First-principles data

Mn3Fe2Ge3 (Fmmm, orthorhombic) was studied in PBEsol, where its mixing energy relative to Mn5Ge3 and Fe5Ge3 in the Im-3m structure equals -28.48 meV/atom, its G_VRH equals 112.6 GPa, its isotropic Young's modulus in the Voigt–Reuss–Hill (VRH) scheme equals 289.8 GPa, its frequency of the highest optical mode at Γ in the computed cell equals 325.9 1/cm, its νH equals 0.287 and its polycrystalline longitudinal sound velocity equals 6.471 km s⁻¹.